Computed values

VF2 [P42/mnm] by r2SCAN+U+rVV10 → crystallographic density D_x 3.98 g/cm^3; vs measured: density = 3960 kg/m³ (tetragonal)
MgV2Se3 [P63/mmc] by r2SCAN+rVV10 → crystallographic density D_x 5.31 g/cm^3, energy above the convex hull of competing phases 16 meV atom⁻¹, E_coh 4.48 eV/atom
SrZr2N2S2 [R-3m] by HSE06 → calculated minimum direct band gap 2.86 eV, calculated band gap including spin-orbit coupling 2.37 eV
LiB2C5N [Amm2] by r2SCAN → shear modulus of elasticity 100 GPa, modulus of elasticity 240 GPa
Zn2GeN2 [Pm] by r2SCAN → calculated band gap E_g 0.00 eV
SrRu2O4 [P21/m] by r2SCAN → crystallographic density D_x 6.46 g/cm^3, energy above the convex hull of competing phases 112 meV atom⁻¹, E_coh 5.29 eV/atom
Sn2NbTe6 [Pm] by r2SCAN+rVV10 → cell volume per atom 30.7 Å^3/atom
Cu3HfO5 [P-1] by r2SCAN+U → largest atom-resolved magnetic moment 0.65 μB, net magnetization 0.00 T, energy gain of the FM state over the most stable alternative spin configuration -30 meV per magnetic atom